Computed values

monoclinic zirconia, C substitutional on O next to a Mg substitutional on Zr, charge -1, spin 1/2, on the O site with 3 Zr at a mean 2.09 Å, about C1 symmetry, nucleus: Zr with 6 O at 2.05 to 2.29 Å and 1 C at 2.61 Å, 2.61 Å from the atom with the most spin
functional: DD-PBE0 on HSE06 geometries
remark: this charge is never the stable one; the sign means little, as η is near 1
quadrupole coupling eQVzz/h of ⁹¹Zr: -52.2 MHz